amorphous SiO2 with 4.1 OH per nm², Al atom (bonded to H and 2 C, and to O of the surface) of intact adsorbed AlHMe2, coverage 0.69 per nm² by r2SCAN on r2SCAN+rVV10 geometries (remark: one small patch, and a learned potential made the glass; the surface is metastable, as it has a lower form; at best metastable, as a reacted form is lower) -> ground-state QTAIM charge of Al 2.29 e, final-state partial charge on Al from Bader analysis, including the charge of the core hole 2.36 e, increase in the adsorbate's Bader electron population with the core hole (an overestimate of the charge transfer) 0.15
adsorbate-free Ru (0001) facet, surface Ru atom (bonded to 9 Ru, and to N of the adsorbate; 0.1 Å above the adsorbate-free surface's top heavy atom; one of 2 alike) beside the adsorbed product of the step NH2* → NH* + H* (earlier: NH2 is adsorbed alone), surface concentration Γ = 0.99 nm⁻² by PBEsol ΔSCF on r2SCAN+rVV10 geometries (remark: the product may have lower forms) -> Ru 3d5/2 BE (vs. E_F, one-point calibration to experiment) 279.91 eV, Ru 3d5/2 CLS relative to the substrate component -0.08 eV
tetragonal (P42/nmc) Hf₀.₅Zr₀.₅O₂:Gd with Gd at a cation-site fraction of 6.25% and compensating V_O at an O-site fraction of 1.56%, polar-phase (001) in-plane lattice, ε_∥ = +3%, this phase in its lowest-energy epitaxial orientation, single quasirandom Hf₁₅Zr₁₅Gd₂O₆₃ supercell by LDA (remark: the same calculation in r2SCAN+rVV10 missed its lab check; the tetragonal cell is distorted, and is tetragonal only on average) -> one third of the trace of the static dielectric tensor at fixed strain 34.7, ε_⊥ at constant strain (4-fold axis in-plane) 26.8, lowest principal static κ at fixed strain 24.0, intermediate principal static dielectric constant (strain-clamped) 28.3, largest principal static relative permittivity ε^S 51.7
amorphous InGaZnO4 (cooled at 3 K/ps), O atom (bonded to 1 In, 1 Ga and 1 Zn; to 2 In and 1 Ga without the defect; 2.01 Å from the defect) at an O vacancy holding one H (charge +1; as H on metal; the missing O was bonded to 2 In and 1 Zn; nearest metals Zn at 2.1 Å, In at 2.1 Å, In at 2.1 Å, Ga at 3.0 Å and Zn at 3.5 Å) by HSE06 on r2SCAN geometries (remark: such values missed their lab check; a learned potential made the glass) -> ¹⁷O quadrupole coupling constant (C_Q) 2.85 MHz
bare m-HfO₂(001) surface, intact adsorbed acetic acid, surface concentration Γ = 0.95 nm⁻² by r2SCAN on r2SCAN+rVV10 geometries (remark: the surface is metastable, as it has a lower form; at best metastable, as a reacted form is lower; a bond of the surface opens) -> vacuum level (VL) shift due to the adsorbate, referenced to the adsorbate-free surface -0.29 eV
silicon-I, substitutional Re (ReSi), -1 charge state, excluding phonon scattering by free carriers by PBEsol (partly with r2SCAN force constants) + T-matrix and Boltzmann transport (remark: the same calculation in r2SCAN missed its lab check on dopants that give free carriers; from a small supercell, whose images affect the defect strongly) -> κ_L at 300 K with 1 × 10¹⁷ defects/cm³ 130 W/m·K, κ_L at 300 K with 1 × 10¹⁸ defects/cm³ 122 W/m·K, lattice thermal conductivity at 300 K for a defect concentration of 1 × 10¹⁹ cm⁻³ 95.8 W/m·K, lattice contribution to the thermal conductivity at 300 K with 1 × 10²⁰ defects per cm³ 49.1 W/m·K
one tungsten atom adsorbed on the bare (0001) face of β-phase Si₃N₄, before reaction with the surface by GGA-PBEsol (remark: the same calculation in r2SCAN+rVV10 missed its lab check; the surface is metastable, as it has a lower form) -> adatom adsorption energy vs. free atom, sign chosen so that positive means bound 7.42 eV
wurtzite GaN doped with 16.7% Gd on the cation sites, (0001) film, biaxial strain ε = 0%, one quasi-random cation arrangement in a Ga₄₀Gd₈N₄₈ cell by GGA-PBEsol (remark: the same calculation in r2SCAN+rVV10 missed its lab check) -> ε_xx^∞ (x ⊥ c) 6.41, ε_∞ parallel to c 6.53
reaction Ti(N(CH3)2)3(Cp)* → Ti(cyclo[CCHCHCHCH])(N(CH3)2)3* + H* on Al-terminated γ-TiAl(110) by harmonic transition-state theory on RPBE//rev-vdW-DF2 (remark: may include the slab's own magnetism; the reactant is unbound in this method, so this means little) -> decadic logarithm of the forward rate coefficient in s⁻¹ at 200 °C -4.0, decadic logarithm of the forward rate coefficient in s⁻¹ at 300 °C -1.2, decadic logarithm of the forward rate coefficient in s⁻¹ at 400 °C 0.9
4H-SiC (P63mc), F on C's site next to a vacancy of C, 4H polytype, charge 0, spin 1/2, on the quasi-cubic site of C and the quasi-cubic site of C, about C1 symmetry, nucleus: Si with 3 C at 1.88 to 1.96 Å and 1 Si at 2.43 Å, 2.96 Å from the atom with the most spin by HSE06 -> ∫(ρ↑ − ρ↓) dV over the atom's Voronoi cell 0.033 electrons, site-projected net spin of s character (PAW sphere) 0.006 electrons, N_p↑ − N_p↓ in the atom's PAW sphere 0.009 electrons, d contribution to the site's PAW-sphere spin magnetisation 0.001 electrons
MoO₂Br₂* → MoOBr₂* + O* on Mo(110) precovered with 7.1 NH/nm², simulation cell of 1.12 nm² in the surface plane by harmonic transition-state theory on rev-vdW-DF2 (remark: this method missed its lab check on clean surfaces' barriers; the layer rearranges into a higher form than its reference, and a lower one may exist; the layer has a lower arrangement that the search missed; the search may have missed a lower arrangement of the layer; may be too fast, as any rise to the separated fragments isn't counted) -> decadic logarithm of the forward rate coefficient in s⁻¹ at 200 °C 8.1, decadic logarithm of the forward rate coefficient in s⁻¹ at 300 °C 9.0, decadic logarithm of the forward rate coefficient in s⁻¹ at 400 °C 9.5
isolated neutral P–Ru atom pair, lowest-energy state found, ratio of the interatomic potential to the unscreened nuclear repulsion by scalar-relativistic r2SCAN (remark: not checked against measurements) -> screening function φ(1.8 Å) -0.000439, screening function φ(2 Å) -0.000694
hydroxylated monoclinic ZrO₂ (1̄11) surface with a bridging OH density of 4.5 nm⁻², reaction HfCpCl3 → Hf(C5H5)Cl2* + Cl* (HfCpCl3 = trichloro(cyclopentadienyl)hafnium), lateral cell area: 1.33 nm² by optB88-vdW//r2SCAN+rVV10 (remark: r2SCAN+rVV10 missed its lab check on barriers) -> apparent barrier (transition state vs. separated reactants) -1.95 eV
Rh(111) with an adatom, reaction Rh* + Hacac(g) → Rh(acac)* + 0.5 H2(g) at the added Rh atom (originally bonded to 3 Rh), 1.55 nm² cell by RPBE//r2SCAN+rVV10 (remark: not checked against measurements; its electronic state is in doubt; r2SCAN+rVV10's magnetism here may be an artefact) -> reaction energy for uptake of the ligand 0.12 eV
SnO2 (P42/mnm) with W on 6.25% of the Sn sites (1.7×10²¹ cm⁻³), periodic array of neutral dopants, at the undoped r2SCAN lattice, no spin-orbit coupling by TASK on r2SCAN geometries (remark: not checked against measurements; dopant states pin the Fermi level, so the carrier count is an estimate) -> Fermi energy measured from the bottom of the conduction band for rigid filling of the undoped host bands with as many electrons 0.685 eV, DOS at the Fermi level in the rigid-band approximation (undoped host, same electron density) 1e+21 per eV per cm³
gaseous IrCl(PF3)⁺, cation of: chloro(trifluorophosphine)iridium by ωB97M-V//ωB97X-D3(BJ) -> ground state multiplicity M 2
cubic indium oxide, Zr–vacancy defect pair (ZrIn–VIn), charge -2, on the In site with 6 O at 2.18 Å and the In site with 6 O at 2.13 to 2.23 Å, atom: O with 3 In at 2.04 to 2.13 Å, 2.5 Å from the defect by HSE06 ΔSCF on r2SCAN geometries (remark: such values missed their lab check) -> O 1s core-level shift relative to the perfect crystal -1.54 eV
MeNH2 adsorbed on bare cubic TaN(100), distorted, coverage 0.65 per nm², intact by r2SCAN+rVV10 (remark: the thin slab distorts; the surface is metastable, as it has a lower form) -> net Bader charge of the adsorbate 0.05 e, ΔWF on adsorption -0.48 eV
gaseous IrCp(CO)(CNMe)⁻, doublet, anion of: carbonyl(cyclopentadienyl)(methyl isocyanide)iridium by ωB97X-D3(BJ) (remark: the ion is at best metastable) -> Hirshfeld spin population of the CO ligand 0.01, Hirshfeld spin population on the methyl isocyanide ligand 0.67
Sb-doped Si₃Ge (P-4m2, 0.694% of Si sites substituted, 2.5×10²⁰ cm⁻³), ordered alloy, periodic array of neutral dopants, site beside 2 Si and 2 Ge, at the undoped r2SCAN lattice, site symmetry mm2, no spin-orbit coupling by TASK on r2SCAN geometries (remark: the same calculation in HSE06 missed its lab check; another form is close in energy, and other methods may prefer it) -> optical effective mass along the c axis (undoped host, rigid bands, same electron concentration) 0.321 m₀, in-plane (⊥ c) electron optical mass for the rigid-band host at equal carrier concentration 0.557 m₀